Simulation summary

With HISS, we obtain for the (001) surface of Mg5Rh4Ga2 (P-1) (14.9 Å film) a WF of 4.32 eV.
With HSE12s, we obtain for the (010) facet of Cu2HgGeSSe3 (Cm) (12.1 Å film) (remark: doubtful: it includes the strain energy of another functional's geometry) a surface energy of 0.42 J/m².